At the r²SCAN level, Ca2GeO4 (Pbam, orthorhombic) shows a density of 4.362 g/cm³, a mean distance to the nearest neighbour of 2.026 Å, a lattice constant a of 5.674 Å, a lattice constant b of 9.313 Å, a lattice constant c of 3.123 Å and a mean distance from the Ge site to its 6 nearest neighbours of 1.967 Å. Measurements on Ca2GeO4 (α) find a density of 3.62 g/cm³.